Simulation summary

According to transition-state theory on rev-vdW-DF2//r²SCAN+rVV10, H2 adsorbed on a full inhibitor layer of (dimethylamino)trimethylsilane (bound by SiMe3(NMe2) + H* → SiC3H9* + C2H7N; 2.7 per nm²) on a-Al₂O₃ (7.2 OH/nm²) (A = 1.11 nm², P = 10 Pa) (remark: r2SCAN+rVV10 missed its lab check on layers' densities and losses; one patch of a glass that a learned potential made; the slab has a lower form) has a log10 of the equilibrium fractional coverage by the intact molecule at 250 °C, ignoring reactions of -7.0. At the ωB97M-V/SMD//B3LYP-D4 with 12 explicit outer waters level, [Ti(C₄H₅O₄)(OH)₃(H₂O)](aq) (octahedral, singlet, ligand bound by 2 carboxyl O, protonated at carboxyl O; ligand, in any protonation state: succinate) shows a total intrinsic atomic orbital (IAO) charge on the outer waters of 0.12 e.